Simulation summary

Within optB88-vdW//rev-vdW-DF2, the reaction 3/2 NiAl(s) + Ni(CH2CHCH2)2(g) → 1/2 Ni5Al3(s) + 7/2 C(s) + 5/2 CH4(g) (remark: this method missed its lab check, putting depositions too far uphill) is found to have an electronic reaction energy of -4.21 eV, a reaction free energy with each gas at 1 bar (200 °C) of -4.95 eV, a reaction free energy with each gas at 1 bar (300 °C) of -5.10 eV and a reaction free energy with each gas at 1 bar (400 °C) of -5.23 eV.